Simulation summary

With r2SCAN+rVV10, we obtain for a 2D slab of AsGeSe [Pnna] (number of layers: 2) an ionization potential (IP) of 5.87 eV. Calculations on the (100) surface of tetragonal F2Mg (9.3 Å slab) with GGA-PBEsol yield an E_surf of 0.77 J/m^2. Calculations on the (11-20) surface of L11 NiCu [R-3m] (7.4 Å film) with RPBE (remark: doubtful) yield a magnetic moment of 0.19 μB/atom. Calculations on a sheet of As [Cmce] (5 layers) with r2SCAN+rVV10 yield an EA of 4.27 eV. With GGA-PBEsol, we obtain for ordered PbS0.5Se0.5 [R-3m] a calculated energy gap between occupied and unoccupied states of 0.180 eV. With GGA-PBEsol, we obtain for Na4O12IBr3 [R3] a theoretical density of 3.578 g/cm3, a nearest-neighbor distance averaged over all atoms of 1.851 Å, an a-axis length of 9.514 Å, a c-axis length of 11.55 Å, a Br–neighbour distance averaged over the 3 closest atoms of 1.684 Å and an I–neighbour distance averaged over the 3 closest atoms of 1.824 Å. Calculations on arsenic on the silicon site (next to 3 Ge, 5 Mo and 2 Si) in GeMo3Si5 [Fmm2] (site fraction 1/15) with r²SCAN yield an a-axis length of 4.573 Å, a b-axis lattice constant of 13.72 Å, a c-axis length of 7.896 Å, an average distance from the dopant site to its 10 nearest neighbors of 2.663 Å and a per-atom volume change ΔV/V_0 of 0.935 %. Calculations on the (100) surface of C38-type AlGeMn (3.8 Å slab) with GGA-PBEsol yield a nearest-neighbor distance averaged over all atoms of 2.492 Å, a film thickness (nucleus to nucleus) of 2.651 Å and a closest atom–atom distance of 2.486 Å. With optB88-vdW, we obtain for the (10-10) surface of CN2Ti3 [P-3m1] (5.2 Å slab) (remark: doubtful: it includes the strain energy of another functional's geometry) an E_surf of 3.31 J/m^2. With r2SCAN+rVV10, we obtain for the (001) surface of ordered Hf0.2Ti0.8N [Immm] (15.1 Å slab) (remark: doubtful: it includes the strain energy of another functional's geometry) an E_surf of 3.26 J/m^2. With r²SCAN, we obtain for the (010) surface of LaSbO4 [Pbcn] (19.4 Å film) an EA of 2.00 eV. With PBE+rVV10L, we obtain for a 2D slab of Mo2STe7W2 [Pm] (1 layer thick) (remark: doubtful: it includes the strain energy of another functional's geometry) a formation energy from the elements of -0.20 eV/atom. With GGA-PBEsol, we obtain for the (100) surface of TaPO5 [P4/nmm] (16.2 Å film) an E_surf of 1.35 J/m^2. Calculations on CsKO2Tl2 [P-1] with MACE-MPA-0 (machine-learned potential) yield a formation energy from the elements of -1.03 eV/atom. Calculations on HfSSe3Ti [C2/m] with rev-vdW-DF2 yield a volume of 22.6 A^3/atom. With PW91, we obtain for phosphorus on the nitrogen site in WC-type NNb (1-in-27 doping, with -0.5% equibiaxial strain parallel to (0001)) an electronic DOS in a window of about ±0.4 eV centered on the Fermi energy of 0.132 states/eV per atom.